{"compound": "Ge-for-S substitution in suspended single-layer GeS with puckered (phosphorene-like) structure", "method": "rev-vdW-DF2", "remark": "the same atoms are lower as another defect; such values missed their lab check", "transition level above valence band (+1/0) [eV]": -0.04, "transition level below conduction band (+1/0) [eV]": 1.69, "transition level relative to the vacuum level (+1/0) [eV]": -5.19, "transition level above valence band (0/-1) [eV]": 1.30, "transition level below conduction band (0/-1) [eV]": 0.36, "transition level relative to the vacuum level (0/-1) [eV]": -3.86}
{"compound": "pristine Cu(111)", "system": "reaction RuO4 → RuO3* + O* at a full inhibitor layer of pyrrole (bound by pyrrole → C4H4N* + ½ H2; 4.0 per nm²), in-plane cell area 1.48 nm², pressure of the gas 10 Pa", "method": "transition-state theory on rev-vdW-DF2//r2SCAN+rVV10", "remark": "not checked against measurements; its electronic state is in doubt; the inhibitors move aside, over an unknown barrier; with estimated vibrations", "Arrhenius activation energy of the reaction from the adsorbed state (250 °C) [eV]": 1.20, "log10 of the rate constant of the reaction from the adsorbed state in s⁻¹ (250 °C)": 1.6, "log10 of the reverse rate constant in s⁻¹ (250 °C)": 7.1, "log10 of the forward rate per site in s⁻¹, ignoring the reverse reaction (250 °C)": 1.6}